Calculated properties

With HSE06 hybrid DFT, we obtain for Sn in Fmmm a calculated band gap of 0.00 eV. When Sn (α, Fd-3m) is measured, the band gap is 0.0 eV (300 K).
Calculations on L12-ordered Ni3Co with LAK yield a volume of 11.2 Å^3/atom.